First-principles data

According to ωB97M-V//r2SCAN+rVV10, the reaction Hf(NMe2)4 → HfC8H24N4(H)* (in which the surface's O-H bond parts, with what it took from the surface in brackets; Hf(NMe2)4 = tetrakis(dimethylamido)hafnium) at a full inhibitor layer of iodoethane (bound by EtI → C2H5* + I*; 1.7 per nm²) on a-HfO2 with a surface OH coverage of 6.7 per nm² (in-plane cell area 1.19 nm²) (remark: not checked against measurements; from a constrained structure, not a true saddle; one patch of a glass that a learned potential made; other bonds change too) has a transition-state energy (relative to the separated reactants) of -0.98 eV and a shift of the transition-state energy by the inhibitor (inhibited less uninhibited surface, each at its best site) of 1.66 eV.
At the optB88-vdW//r2SCAN+rVV10 level, the reaction RuO4 → RuO4* (in which the surface's Si-N bond parts) at a full inhibitor layer of 1,2,4-triazole (bound by triazole + NH2* → C2H2N3* + NH3; 3.4 per nm²) on non-crystalline Si3N4 with 4.3 surface NH2 and 4.3 surface NH per square nanometer (in-plane cell area 1.16 nm²) (remark: not checked against measurements; a structure isn't fully relaxed; from a constrained structure, not a true saddle; its edge-sharing tetrahedra may be unusually reactive; one patch of a glass that a learned potential made; the slab has a lower form) shows a transition-state energy (relative to the separated reactants) of 2.71 eV, an activation barrier (from the adsorbed state) of 3.39 eV and a shift of the transition-state energy by the inhibitor (inhibited less uninhibited surface, each at its best site) of 2.53 eV.
At the rev-vdW-DF2//r2SCAN+rVV10 level, the reaction HfCp(OMe)3 → C8H13HfO3* + H* (by C-H scission; HfCp(OMe)3 = (cyclopentadienyl)trimethoxohafnium) at a full inhibitor layer of (dimethylamino)trimethylsilane (bound by SiMe3(NMe2) → SiC5H14N* + ½ H2; 2.0 per nm²) on clean (110) facet of W (in-plane cell area 1.48 nm²) (remark: not checked against measurements; the inhibitors move aside, over an unknown barrier) shows a transition-state energy (relative to the separated reactants) of 0.54 eV, an activation barrier (from the adsorbed state) of 1.14 eV, a shift of the transition-state energy by the inhibitor (inhibited less uninhibited surface, each at its best site) of 3.21 eV and a reaction energy (from the separated reactants to the adsorbed products) of -0.73 eV.
According to ωB97M-V//r2SCAN+rVV10, the reaction O-[C3H9Si]* + Ru(EtCp)2 → O-Ru(EtCp)* + [C3H9Si]EtCp (Ru(EtCp)2 = bis(ethylcyclopentadienyl)ruthenium) at a full inhibitor layer of (dimethylamino)trimethylsilane (bound by SiMe3(NMe2) + H* → SiC3H9* + C2H7N; 2.8 per nm²), less one molecule per cell, on a-SiO2 with a surface OH coverage of 4.1 per nm² (in-plane cell area 1.45 nm²) (remark: not checked against measurements; a higher saddle may lie on the way; from a constrained structure, not a true saddle; one patch of a glass that a learned potential made; the slab has a lower form) has a transition-state energy (relative to the separated reactants) of 3.07 eV and an activation barrier (from the adsorbed state) of 3.95 eV.